plasma-free ALD of Mo metal on Mo(110) by successive pulses of Mo(CH2CHCH2)4, O3 and H2, doses: 10 Pa for 2 s then 100 Pa for 10 s then 100 Pa for 10 s, with 5 s purges by a mean-field microkinetic model on optB88-vdW//rev-vdW-DF2 (worse than guessing on published processes) (remark: this model missed its lab check; the precursor already loosens a ligand as it lands; the model has no sink for the precursor's carbon, so any that stays limits growth; saturation is unsure, as dense layers rebuild the surface; no growth of Mo, with solid MoO2 favoured; that may be false, as this functional puts deposition too far uphill) => net Mo deposition per ALD cycle at 100 °C 0.00 atoms/nm², net Mo deposition per ALD cycle at 200 °C 0.00 atoms/nm², net Mo deposition per ALD cycle at 300 °C 0.00 atoms/nm²